solid Fe(C9H10BN6)2 (C9H10BN6 has SMILES c1cnn([BH-](n2cccn2)n2cccn2)c1), crystal of discrete molecules packed in P42/ncm, 4 f.u. in the primitive cell
functional: rev-vdW-DF2
average Fe–N bond length: 1.942 Å
smallest intermolecular C–H separation: 2.66 Å
smallest intermolecular B–H separation: 2.87 Å
closest intermolecular H···H contact: 2.16 Å